Calculated properties

DFT-r2SCAN predicts that La2RhGe6 in P-3m1 has an elastic constant C11 of 130 GPa, an elastic constant C12 of 42.1 GPa, an elastic constant C13 of 66.2 GPa, an elastic constant C33 of 181 GPa, an elastic constant C44 of 53.9 GPa and an elastic constant C14 of -8.1 GPa.
DFT-r2SCAN predicts that Hf4MnCu in P4/mmm has an elastic constant C11 of 199 GPa, an elastic constant C12 of 49.7 GPa, an elastic constant C13 of 83.9 GPa, an elastic constant C33 of 144 GPa, an elastic constant C44 of 72.4 GPa and an elastic constant C66 of 51.7 GPa.
DFT-r2SCAN gives Zr3Au2Al4 in C2/m an elastic constant C44 of 85.0 GPa, an elastic constant C55 of 49.5 GPa, an elastic constant C66 of 79.0 GPa, an elastic constant C15 of -18.5 GPa, an elastic constant C25 of 5.6 GPa and an elastic constant C35 of -28.4 GPa.
r2SCAN+rVV10 gives SrTa4S8 in P-1 an elastic constant C11 of 195 GPa, an elastic constant C12 of 57.9 GPa, an elastic constant C13 of 17.9 GPa, an elastic constant C22 of 193 GPa, an elastic constant C23 of 17.1 GPa and an elastic constant C33 of 78.9 GPa.
DFT-r2SCAN predicts that MnCoRuSn in F-43m has an elastic constant C11 of 235 GPa, an elastic constant C12 of 133 GPa and an elastic constant C44 of 116 GPa.
r2SCAN+rVV10 predicts that La4BiPS2 in P2/m has an elastic constant C11 of 122 GPa, an elastic constant C12 of 39.0 GPa, an elastic constant C13 of 54.4 GPa, an elastic constant C22 of 127 GPa, an elastic constant C23 of 56.0 GPa and an elastic constant C33 of 111 GPa.
DFT-r2SCAN predicts that Sc6SeS5 in C2/m has an elastic constant C11 of 171 GPa, an elastic constant C12 of 58.5 GPa, an elastic constant C13 of 75.7 GPa, an elastic constant C22 of 172 GPa, an elastic constant C23 of 74.2 GPa and an elastic constant C33 of 155 GPa.
DFT-r2SCAN predicts that CoIr2Te6 in C2/m has an elastic constant C46 of 9.6 GPa.
DFT-r2SCAN predicts that OsO2 in Pa-3 has an elastic constant C11 of 526 GPa, an elastic constant C12 of 248 GPa and an elastic constant C44 of 195 GPa.
DFT-r2SCAN predicts that CuZnP4O12 in C2/c has an elastic constant C11 of 76.6 GPa, an elastic constant C12 of 45.5 GPa, an elastic constant C13 of 42.7 GPa, an elastic constant C22 of 163 GPa, an elastic constant C23 of 60.5 GPa and an elastic constant C33 of 104 GPa.
DFT-r2SCAN predicts that Y4ZrAl5 in P4/mmm has an elastic constant C11 of 80.6 GPa, an elastic constant C12 of 75.0 GPa, an elastic constant C13 of 56.9 GPa, an elastic constant C33 of 99.4 GPa, an elastic constant C44 of 68.0 GPa and an elastic constant C66 of 72.6 GPa.
DFT-r2SCAN predicts that Sc2ZrNiAg2Al3 in Amm2 has an elastic constant C44 of 41.8 GPa, an elastic constant C55 of 76.0 GPa and an elastic constant C66 of 76.7 GPa.
DFT-r2SCAN gives HfZrO4 in P21 an elastic constant C11 of 402 GPa, an elastic constant C12 of 130 GPa, an elastic constant C13 of 143 GPa, an elastic constant C22 of 394 GPa, an elastic constant C23 of 107 GPa and an elastic constant C33 of 371 GPa.
r2SCAN+U+rVV10 gives C14H28CoN2O12 in P-1 an elastic constant C11 of 29.7 GPa, an elastic constant C12 of 10.8 GPa, an elastic constant C13 of 16.6 GPa, an elastic constant C22 of 26.3 GPa, an elastic constant C23 of 8.4 GPa and an elastic constant C33 of 42.5 GPa.
r2SCAN+U predicts that CoTi(PO4)2 in P-1 has an elastic constant C24 of 1.7 GPa, an elastic constant C25 of 6.5 GPa, an elastic constant C26 of 1.0 GPa, an elastic constant C34 of 2.3 GPa, an elastic constant C35 of -9.2 GPa and an elastic constant C36 of 3.5 GPa.
DFT-r2SCAN predicts that Sc4FeSb in C2/c has an elastic constant C46 of -3.1 GPa.